First-principles data

When monoclinic CoFe(PO4)2 (space group P21/m) is calculated with r2SCAN+U, the incompressibility is 62 GPa. When rhombohedral SrRh2IrGa4 (space group R-3m) is calculated with r2SCAN, the ρλ along the worst axis is 111 ×10⁻¹⁶ Ω m². When Nb2CSe (space group P63/mmc) is calculated with r2SCAN, the average Bader volume of Nb is 12.8 Å³, the average Bader volume of C is 11.9 Å³ and the average Bader volume of Se is 22.3 Å³. When monoclinic CsKVBr6 (space group Cm) is calculated with r2SCAN+U+rVV10, the principal component of the electric field gradient at the cesium site is 3.59 ×10²¹ V/m², the Cs quadrupolar asymmetry parameter ηQ is 0.66, the magnitude of CQ(Cs) is 0.298 MHz, the highest ν_NQR(Cs) is 0.061 MHz, the principal component of the electric field gradient at the potassium site is 0.33 ×10²¹ V/m² and the K quadrupolar asymmetry parameter ηQ is 0.88. When tetragonal LaY2Al3 (space group P4/mmm) is calculated with r2SCAN, the hyperbolic window width is 0.06 eV and the interband ε2 averaged over 800–2500 nm is 31. When cubic NpNi4Au (space group F-43m) is calculated with r2SCAN, the ⟨q_Bader⟩(Np) is 1.46 e, the ⟨q_Bader⟩(Ni) is -0.21 e and the ⟨q_Bader⟩(Au) is -0.64 e. We ran r2SCAN on Pt3Ag5 (space group C2/m) and found that its ΔEf is -0.02 eV per atom. When Ta15Ru (space group Pm-3m) is calculated with r2SCAN, the modulus of rigidity (G) is 59.2 GPa, the elastic modulus (E) is 162 GPa, the Poisson ratio is 0.37, the ρ_calc is 16.5 g/cm3, the modulus of hydrostatic compression is 211 GPa and the universal anisotropy index A^U is 0.00. When Sr2Mn(BO3)2 (space group R-3m) is calculated with r2SCAN+U, the nearest-neighbour bond length d(B–O) is 1.38 Å, the nearest-neighbour bond length d(Mn–O) is 2.16 Å and the nearest-neighbour bond length d(Sr–O) is 2.67 Å. When tetragonal Zr2Ru5GeB2 (space group P4/mbm) is calculated with r2SCAN, the average Bader volume of Zr is 12.2 Å³, the average Bader volume of Ru is 15.9 Å³, the average Bader volume of Ge is 13.5 Å³ and the average Bader volume of B is 7.7 Å³. We ran r2SCAN on La6Zn2Al (space group Immm) and found that its ρλ along the worst axis is 29.5 ×10⁻¹⁶ Ω m². We ran r2SCAN on Ag3InGa3 (space group P63/mmc) and found that its N(EF) is 0.39 per eV per atom. When rhombohedral K3CeU3S8 (space group R-3m) is calculated with HSE06, the theoretical bandgap energy is 0.13 eV. We ran r2SCAN+rVV10 on C16H10F2N2 (space group P21/c) and found that its nearest-neighbour bond length d(C–H) is 1.08 Å, its nearest-neighbour bond length d(C–N) is 1.32 Å, its nearest-neighbour bond length d(C–F) is 1.36 Å and its shortest C–C bond length is 1.38 Å. We ran HSE06 on trigonal Na2Zr(OH)6 (space group P-3) and found that its theoretical bandgap energy is 6.91 eV. We ran r2SCAN shifted to the HSE06 gap on monoclinic CaSbF5 (space group Cc) and found that its n (λ = 589 nm, E at 29° to c) is 1.53, its refractive index for 589 nm light polarised at an angle of 47° to the a-axis is 1.59 and its n (E ∥ b, λ = 589 nm) is 1.60.